Computed values

| Crystal | Case | Method | Remark | Incorporation energy relative to the isolated gas species (negative if bound) [eV] |
|---|---|---|---|---|
| P2O5-SiO2 glass with an atomic ratio Si:P of 8:1 (model composition Si32P4O74) | one Kr atom, at the minimum-energy site of one simulation cell, centre 3.26 Å from the closest atom of the guest-free glass, closest contact Kr···O = 3.29 Å | PBE0-D3(BJ) on r²SCAN+rVV10 geometries | not checked against measurements; the glass is a bond-switching model | -0.30 |